{"compound": "LiSbO3", "space_group": "R-3c", "system": "(11-20) surface, 10.4 Å film", "method": "r2SCAN", "surface energy [J/m2]": 1.66}
{"compound": "cubic CoRuSc2 (110)", "space_group": "Fm-3m", "system": "film thickness 8.8 Å", "method": "HSE06", "remark": "doubtful: it includes the strain energy of another functional's geometry", "surface energy [J/m2]": 2.20}
{"compound": "AgInBi", "space_group": "Immm", "system": "(100) surface, 8.3 Å film", "method": "r2SCAN+SOC", "remark": "doubtful: it includes the strain energy of another functional's geometry", "surface energy [J/m2]": 0.54}
{"compound": "orthorhombic CGeSiSn (010)", "space_group": "Pmm2", "system": "film thickness 5.6 Å", "method": "r2SCAN+D3(BJ)", "surface energy [J/m2]": 1.40}
{"compound": "hexagonal Al3Co (0001)", "space_group": "P63/mmc", "system": "film thickness 3.7 Å", "method": "r2SCAN+rVV10", "surface energy [J/m2]": 1.97}
{"compound": "orthorhombic Co3Fe4Ni2Pt (010)", "space_group": "Amm2", "system": "film thickness 5.4 Å", "method": "HISS", "remark": "doubtful: it includes the strain energy of another functional's geometry", "surface energy [J/m2]": 1.57}
{"compound": "tetragonal GeHgTe4Tl2 (001)", "space_group": "I-42m", "system": "film thickness 10.5 Å", "method": "r2SCAN+SOC", "remark": "doubtful: it includes the strain energy of another functional's geometry", "surface energy [J/m2]": 0.51}
{"compound": "tetragonal CaNRhSi (100)", "space_group": "P4/nmm", "system": "film thickness 5.8 Å", "method": "HISS+SOC", "remark": "doubtful: it includes the strain energy of another functional's geometry", "surface energy [J/m2]": 1.58}